PBEsol predicts that Zn₈N₄HF₃ (C222, no. 21) (remark: doubtful: it relaxed to a cell whose proportions differ from the given one's by over 8%) has a calculated VBM–CBM gap of 1.29 eV.
HSE06@PBE predicts that CsAg₂Cl₃ (Cmcm, no. 63) has a calculated VBM–CBM gap of 3.72 eV.
HISS predicts that LaMoN2 (P4/mmm) has a calculated VBM–CBM gap of 0.00 eV.
HSE06 gives irarsite (IrAsS) (P2₁3, no. 198) a calculated VBM–CBM gap of 2.44 eV.
HSE06 gives the (11-20) surface plane of NiCu₂Al (R3m, no. 160) (6.5 Å thick) a calculated VBM–CBM gap of 0.00 eV.
HSEsol gives V₂Pd (Fmmm, no. 69) a calculated VBM–CBM gap of 0.00 eV.
PBEsol predicts that La₄Co₃NiO₁₀ (P-1, no. 2) has a calculated VBM–CBM gap of 0.00 eV.
HSE12s+SOC gives the (010) surface plane of InTeS (Cmcm, no. 63) (13.8 Å thick) a calculated VBM–CBM gap of 0.00 eV.